formula; space group; theory; ratio of absorption cross-section to particle volume for a small sphere suspended in water at wavelengths of 400 to 700 nm [μm²/μm³]; ratio of absorption cross-section to particle volume for a small sphere suspended in water at wavelengths of 700 to 1350 nm [μm²/μm³]
Sc3PdIn3Ge2; P-62m; r2SCAN; 11; 4.5
Rh3PdPt4; I4/mmm; r2SCAN; 9.2; 1.9
Ni3Ti-type TiPd3; -; r2SCAN; 7.7; 1.8
Sc2Ir5GeB2; P4/mbm; r2SCAN; 10; 5.1
ScGeO; P4/nmm; r2SCAN; 12; 4.0
La3Mg2Ga; P-3m1; r2SCAN; 17; 4.5
Y4ZnIn; P4/mmm; r2SCAN; 18; 6.5
ScZr2Si2; P4/mbm; r2SCAN; 14; 5.3
PdGa2; Fm-3m; r2SCAN; 21; 1.7
MgMoFe4; F-43m; r2SCAN; 11; 4.1
TaSb2; C2/m; r2SCAN; 7.2; 2.9
Ca2PdPt3Si4; P-4m2; r2SCAN; 30; 4.5